## ZnPt₃O₆ (space group No. 65), at T = 300 K
DFT (r2SCAN) results
single-grain lattice thermal conductivity κl (a axis, 100 nm grain): 8.9 W/m-K
phonon thermal conductivity in the b direction inside one 100 nm grain: 8.0 W/m-K
κL ∥ c (within one 100 nm grain): 15 W/m-K

## Bi₂OSe₂ (space group No. 129)
r²SCAN+rVV10 results
remark: without LO-TO splitting
highest Γ-point phonon frequency: 439 1/cm

## InAsO₃ (space group No. 160)
DFT (r2SCAN) results
minimum As–O interatomic distance: 1.80 Å
minimum In–O interatomic distance: 2.09 Å

## ordered Hf₀.₂₅Zr₀.₇₅O₂ (space group No. 121)
DFT (r2SCAN) results
one-dimensional rms displacement of Hf atoms at 0 K: 0.030 Å
one-dimensional rms displacement of Zr atoms at 0 K: 0.034 Å
one-dimensional rms displacement of O atoms at 0 K: 0.055 Å

## BiFeO₃ (space group No. 15)
r²SCAN+U results
rms displacement of Bi along the a axis at 298 K: 0.089 Å
Bi rms displacement from equilibrium along b, ⟨u_b²⟩^(1/2), at 298 K: 0.080 Å
root mean square atomic displacement (Bi, ∥ c, 298 K): 0.084 Å
rms displacement of Fe along the a axis at 298 K: 0.071 Å
Fe rms displacement from equilibrium along b, ⟨u_b²⟩^(1/2), at 298 K: 0.072 Å
root mean square atomic displacement (Fe, ∥ c, 298 K): 0.069 Å

## Ca2(CN2)F2 (space group P-3m1), electrons
r²SCAN + SOC results
maximum S²σ/τ at 300 K: 3.8 ×10¹⁰ W/(m K² s)
maximum S²σ/τ at 600 K: 11 ×10¹⁰ W/(m K² s)
maximum S²σ/τ at 900 K: 18 ×10¹⁰ W/(m K² s)

## Mo₂TeSe₂S (space group No. 156)
HSE06 + SOC results
intrinsic S at T = 300 K (DOS scattering model): -43 uV/K
intrinsic S at T = 600 K (DOS scattering model): -68 uV/K
intrinsic S at T = 900 K (DOS scattering model): -70 uV/K

## Ce₂N₂Se (space group No. 164), at T = 300 K
DFT (r2SCAN) results
median free path ℓ of the phonons that carry heat: 43 nm
κ-weighted median phonon speed: 2.5 km s⁻¹
median lifetime of heat-carrying phonons: 17 ps